DFT results

When the reaction O-W(NtBu)2(NMe2)* + H2O → O-W(NtBu)(NHtBu)(NMe2)(OH)* (addition across a double bond; following O-H* + W(NtBu)2(NMe2)2 → O-W(NtBu)2(NMe2)* + HNMe2; the grafted W is bonded to one O of the surface) on low-cristobalite SiO₂(101) carrying 4.9 single (Q³) SiOH groups per 100 Å² (periodic cell with a 1.63 nm² cross section) is calculated with transition-state theory on RPBE//r²SCAN+rVV10 (remark: not checked against measurements), the log10 of the reaction rate per free site (s⁻¹) from the gas phase at 1 Torr and 100 °C is -4.9, the log10 of the reaction rate per free site (s⁻¹) from the gas phase at 1 Torr and 200 °C is -3.5, the log10 of the reaction rate per free site (s⁻¹) from the gas phase at 1 Torr and 300 °C is -2.6, the log10 of the reaction rate per free site (s⁻¹) from the gas phase at 1 Torr and 400 °C is -1.9, the log10(kf/s⁻¹) at 100 °C starting from the adsorbed pre-reaction complex is 2.7 and the log10(kf/s⁻¹) at 200 °C starting from the adsorbed pre-reaction complex is 4.7.